Simulation summary

compound  symmetry  system  functional  result
Bi<sub>2</sub>MgTiO<sub>6</sub>  No. 1  -  DFT (r2SCAN)  largest thickness-shear coupling k² 36.2 %; maximum effective transverse piezoelectric stress constant of a clamped thin film 3.12 C m⁻²; maximum thin-film energy harvesting figure of merit 23.6 GPa
α-Zn<sub>3</sub>V<sub>2</sub>O<sub>8</sub>  -  -  DFT (r2SCAN)  rms displacement of O along the a axis at 298 K 0.087 Å; root-mean-square displacement of oxygen atoms along b at 298 K 0.085 Å; rms vibrational amplitude of oxygen in the c direction at 298 K 0.085 Å
NiGa<sub>2</sub>Se<sub>4</sub>  No. 164  T/K = 600  r2SCAN+rVV10  median speed of heat-carrying phonons along the lowest-κ direction 1.3 km/s; median phonon lifetime (heat-carrying modes, minimum-κ direction) 75 ps
SnSi<sub>2</sub>S<sub>6</sub>  No. 15  T/K = 300  DFT (r2SCAN)  phononic part of the thermal conductivity for heat flow along the crystallographic a axis 2.9 W/m·K; κ<sub>lat</sub> (b axis) 2.5 W/m·K; lattice thermal conductivity along the c axis 2.6 W/m·K